4H-SiC (P63mc), In on C's site, on the 2b site with 4 Si neighbours at a mean 1.88 Å by r²SCAN (remark: this charge state isn't settled) -> distance from the In atom to its nearest neighbour, Si (charge +3) 2.36 Å, displacement of the In atom from the lattice site (charge +3) 0.06 Å, distance from the In atom to its nearest neighbour, Si (charge +2) 2.34 Å, displacement of the In atom from the lattice site (charge +2) 0.02 Å, distance from the In atom to its nearest neighbour, Si (charge +1) 2.29 Å, displacement of the In atom from the lattice site (charge +1) 0.05 Å